DFT results

MgZnSi2P4 (space group I-4) by r²SCAN => calculated band gap 1.60 eV
Ge1 Hg1 S1 (space group Pmmn) by r²SCAN+rVV10 => width of the hyperbolic range of photon energy 0.00 eV, chroma C* 3, lightness L* 78, redness a* -2, yellowness b* -3, share of sunlight that a flat surface absorbs 52 %
orthorhombic CrVO4 (space group Cmcm) by r²SCAN+U (remark: without scattering by spins) => lattice thermal conductivity along a at 300 K by the Boltzmann equation in r2SCAN+U 29.21 W/(m K), lattice thermal conductivity along b at 300 K by the Boltzmann equation in r2SCAN+U 26.45 W/(m K), lattice thermal conductivity along c at 300 K by the Boltzmann equation in r2SCAN+U 29.07 W/(m K), lattice thermal conductivity in its best direction at 300 K by the Boltzmann equation in r2SCAN+U 29.21 W/(m K), mean lattice thermal conductivity with one isotope of each element at 300 K by the Boltzmann equation in r2SCAN+U 28.39 W/(m K)
P3 Ru1 (space group P1̄) by HSE => calculated band gap 1.97 eV
B2 Mo3 (space group P4/mbm) by anisotropic Eliashberg theory in r²SCAN => superconducting temperature by anisotropic Eliashberg theory in r2SCAN, with any correction for spin-orbit coupling 6.7 K
S2 Sb4 Se1 (space group R3̄m) by r²SCAN+rVV10 => volume 27.0 Å³/atom
In1 S6 Sc3 (space group I4₁/amd) by r²SCAN+rVV10 => density-of-states mass of the electrons 0.39 mₑ, density-of-states mass of the holes 5.15 mₑ, electrons' least distance to the next band, among the states near their edge 0.35 eV, electron mass in the lightest direction 0.38 mₑ, electron mass in the heaviest direction 0.48 mₑ, distance from the electrons' edge to the other spin's 0.00 eV
As4 Be1 Sn2 Zn1 (space group I4̄) by strained cells' stresses (r²SCAN) => longitudinal modulus, as AMSET was given it 119 GPa